First-principles data

With PET-OMat-S (machine-learned potential), we obtain for chlorine on the nitrogen site (Cl_N) (next to 4 Hf and 2 Ti) in ordered Hf0.5Ti0.5N [P4/mmm] (+2% biaxial strain in the (001) plane, 1/16 doping) an energy of substitution of 4.95 eV.